Calculated properties

EuIr₂As₂ (I4/mmm) by PBE -> density 11.54 g/cm³, cohesive energy 5.13 eV/atom, states at Fermi level 0.48 per eV per atom
U₂BN₂ (I4/mmm) by r²SCAN -> volume 12.5 Å³ per atom
MnVI5 (P-1) by r2SCAN+U+rVV10 -> computed least direct gap 0.71 eV
RbNaCaCl₄ (P4₁22) by r2SCAN+rVV10 -> net magnetic moment 0.00 μB per atom
Ni₅Al₂Si (I4/mmm) by r²SCAN -> volume 11.1 Å³ per atom
Mn₂TaO₆ (P4₂nm) by r2SCAN+U -> formation energy -2.40 eV per atom
LuThBi (I4/mmm) by r2SCAN+rVV10 -> volume 29.2 Å³ per atom
Hg₃Mn₂S₃ (Cm) by r2SCAN+rVV10 -> volume 20.7 Å³ per atom
Ta₃PtB₄ (P6̄m2) by PBE -> density 14.39 g/cm³, energy above competing phases 67 meV/atom, cohesive energy 7.54 eV/atom, states at Fermi level 0.42 per eV per atom
BaAgO₂Br (Fmmm) by r2SCAN+rVV10 -> bulk modulus 50 GPa
Fe₈Ga₃Al (Imm2) by r²SCAN -> net magnetic moment 1.69 μB per atom
BaPb3Cl4F4 (P4mm) by HSE06 -> computed band gap 4.85 eV
LaCr3O6 (R-3) by r2SCAN+U -> volume 11.1 Å³ per atom
CaFe₃O₆ (R3) by r2SCAN+U -> density 4.75 g/cm³, energy above competing phases 65 meV/atom
NaLi₂AlH₆ (R3) by r²SCAN -> net magnetic moment 0.00 μB per atom
Cs₂ThCl₆ (Fm3̄m) by r2SCAN+rVV10 -> net magnetic moment 0.00 μB per atom